* a-SiO$_{2}$ with a surface OH coverage of 4.1 per nm², reaction O-[C3H9Si]* + ZnEt2 → O-ZnEt* + [C3H9Si]Et (ZnEt2 = diethylzinc) at a full inhibitor layer of (dimethylamino)trimethylsilane (bound by SiMe3(NMe2) + H* → SiC3H9* + C2H7N; 2.8 per nm²), less one molecule per cell,, 1.45 nm² supercell, gas pressure 10 Pa: transition-state theory on r²SCAN+rVV10 (remark: not checked against measurements; one patch of a glass that a learned potential made; the slab has a lower form; with estimated vibrations) log10(r$_{net}$ / s⁻¹) per site at 150 °C, competing reactions neglected -18.1, log10(r$_{net}$ / s⁻¹) per site at 250 °C, competing reactions neglected -14.8, log10(r$_{net}$ / s⁻¹) per site at 350 °C, competing reactions neglected -12.5